| Formula | Space group | Case | Functional | Remark | Result |
|---|---|---|---|---|---|
| monoclinic HfO₂ | No. 14 | yttrium-tungsten pair (Y_Hf–W_Hf) | r2SCAN | - | lowest total energy found for defects 4.54 Å apart minus that of the nearest pair in the +1 charge state 0.29 eV |
| GaAs | - | nitrogen-indium pair (N_As–In_Ga) | r2SCAN | - | lowest total energy found for defects 4.7 Å apart minus that of the nearest pair in the 0 charge state 0.32 eV |
| ZnO | - | magnesium-chlorine pair (Mg_Zn–Cl_O) | r2SCAN | - | lowest total energy found for defects 3.23 Å apart minus that of the nearest pair in the +1 charge state -0.16 eV; lowest total energy found for defects 3.79 Å apart minus that of the nearest pair in the +1 charge state -0.15 eV; lowest total energy found for defects 4.57 Å apart minus that of the nearest pair in the +1 charge state -0.13 eV |
| GaN | - | silicon-beryllium pair (Si_Ga–Be_Ga) | r2SCAN | - | lowest total energy found for defects 4.5 Å apart minus that of the nearest pair in the 0 charge state 0.11 eV |
| 4H-SiC | P63mc | Mg on Si's site next to S on C's site | r2SCAN | - | lowest total energy found for defects 3.15 Å apart minus that of the nearest pair in the 0 charge state 0.55 eV; lowest total energy found for defects 3.61 Å apart minus that of the nearest pair in the 0 charge state 1.05 eV; lowest total energy found for defects 4.4 Å apart minus that of the nearest pair in the 0 charge state 1.20 eV |
| m-ZrO₂ | - | strontium-fluorine pair (Sr_Zr–F_O) | r2SCAN | - | lowest total energy found for defects 3.61 Å apart minus that of the nearest pair in the -1 charge state 0.48 eV; lowest total energy found for defects 3.75 Å apart minus that of the nearest pair in the -1 charge state 0.57 eV; lowest total energy found for defects 3.96 Å apart minus that of the nearest pair in the -1 charge state 0.52 eV; lowest total energy found for defects 4.31 Å apart minus that of the nearest pair in the -1 charge state 0.54 eV; lowest total energy found for defects 4.57 Å apart minus that of the nearest pair in the -1 charge state 0.54 eV; lowest total energy found for defects 4.81 Å apart minus that of the nearest pair in the -1 charge state 0.48 eV |
| beta-Ga₂O₃ | No. 12 | sulfur-chlorine pair (S_O–Cl_O) | r2SCAN | - | lowest total energy found for defects 3.92 Å apart minus that of the nearest pair in the +1 charge state 0.04 eV |
| bixbyite In₂O₃ | - | silicon-silicon pair (Si_In–Si_In) | r2SCAN | - | lowest total energy found for defects 5.08 Å apart minus that of the nearest pair in the +2 charge state 1.01 eV; lowest total energy found for defects 5.13 Å apart minus that of the nearest pair in the +2 charge state 0.80 eV |
| beta-Si₃N₄ | - | phosphorus-carbon pair (P_Si–C_Si) | r2SCAN | - | lowest total energy found for defects 3.89 Å apart minus that of the nearest pair in the +1 charge state 0.36 eV |
| diamond (C) | - | tin-tin pair (Sn_C–Sn_C) | r2SCAN | Sn_C–Sn_C(0) may not be converged | lowest total energy found for defects 2.52 Å apart minus that of the nearest pair in the 0 charge state -4.61 eV; lowest total energy found for defects 2.95 Å apart minus that of the nearest pair in the 0 charge state -5.16 eV; lowest total energy found for defects 3.56 Å apart minus that of the nearest pair in the 0 charge state -4.55 eV |